First-principles data

We ran SevenNet-0 (machine-learned potential) on TaW₆Co (space group P4/mmm) and found that its elastic constant C44 is 40.63 GPa, its Poisson's ratio (Hill average) is 0.436, its longitudinal speed of sound in a polycrystal is 4.365 km/s, its transverse speed of sound in a polycrystal is 1.473 km/s and its elastic Debye temperature is 198.7 K.